DFT results

Crystal & Space group & Case & Theory & Remark & Ionization energy [eV] & experimental value \\
\hline
ordered Ga0.5Al0.5N & No. 31 & (100) face, 4.8 Å thick & HSE06@PBE & - & 6.33 & - \\
trirutile MgSb2O6 & - & (100) face, 4.7 Å thick & PBE0@PBE & - & 9.77 & - \\
AlAs & Pa-3 & (001) surface, 3.5 Å film & HSE06@PBE & - & 6.06 & AlAs (F-43m): ionisation energy = 6 eV \\
Ge2SSe & - & sheet & PBEsol & - & 4.38 & - \\
ZnCd2Te3 & No. 44 & (100) face, 4.5 Å thick & r²SCAN & - & 5.61 & - \\
AlGaSe2 & - & sheet & PBE+D3 & doubtful & 5.68 & - \\
β-GaLiO2 & - & (010) face, 9.6 Å thick & SCAN & - & 6.77 & - \\
SnAlSrH & No. 156 & (11-20) face, 8.9 Å thick & LDA & - & 4.12 & - \\